Within PBEsol+SOC, AgNi2VS4 (space group P-42m) is found to have a magnetic moment per atom of 0.20 Bohr magnetons per atom.
Within HSE12s, V5Fe (space group P4/mmm) (remark: without LO-TO splitting) is found to have a highest phonon wavenumber at q = 0 (without LO–TO splitting) of 353 1/cm.
Within GGA-PBEsol, VFe2 (space group Immm) (remark: doubtful) is found to have a lowest q = 0 optical phonon frequency ν_opt (minus sign if imaginary) of 225.4 1/cm.
Ta8Pd (space group I4/mmm) was studied in OFR2, where its computed energy band gap equals 0.00 eV.
Within r2SCAN+D3(BJ)-ATM, Sr2ScO3Cl (space group P4/nmm) is found to have an atomic volume of 16.6 Å³/atom.
Within r²SCAN, CoGe2 (space group Fm-3m) is found to have a D(E) averaged from about 0.2 eV below to about 0.2 eV above EF of 0.430 states/eV per atom and a Fermi velocity averaged over the Fermi surface of 6.350 10⁵ m/s.
Ga2AlP2Bi (space group I-4m2) (using the Ga2AlP2Sb cell parameters) was studied in GW (G0W0@r2SCAN), where its computed minimum direct band gap equals 0.798 eV.
CuHg2AlSe4 (space group I-4) (using the CuHg2AlS4 cell parameters) was studied in GW (G0W0@HSE06), where its computed minimum direct band gap equals 1.203 eV.
Within HSE, MgCN2 (space group P6_3/mmc) (pressure: 1.5 GPa) is found to have a computed energy band gap of 4.92 eV.
Within GGA-PBEsol, Fe7Al2 (space group P-3m1) (pressure: 6 GPa) is found to have a lowest q = 0 optical phonon frequency ν_opt (minus sign if imaginary) of 146.9 1/cm.
Ca3AlO (space group Pm-3m) (-1% uniaxial strain along [110]) was studied in GGA-PBEsol (remark: doubtful: the k-mesh, or the interpolation on it, may be too coarse), where its atomic volume equals 21.8 Å³/atom.
MgCd2SeTe2 (space group Imm2) was studied in GGA-PBEsol (remark: doubtful), where its ε∞ (isotropic average) equals 7.368 and its n∞ (orientational average) equals 2.714.
Within r²SCAN, Pb3ZnSe4 (space group P4/mmm) is found to have a heat of formation of -0.56 eV atom⁻¹.
Cd3PbSe4 (space group R3m) (on the lattice of Cd3HgSe4) was studied in GGA-PBEsol (remark: without LO-TO splitting), where its highest phonon wavenumber at q = 0 (without LO–TO splitting) equals 212 1/cm.
Sr2CdMoO6 (space group I4/m) was studied in GGA-PBEsol, where its atomic volume equals 13.4 Å³/atom.
Within GGA-PBEsol, Zr5Si (space group R32) (remark: without LO-TO splitting) is found to have a highest phonon wavenumber at q = 0 (without LO–TO splitting) of 320 1/cm.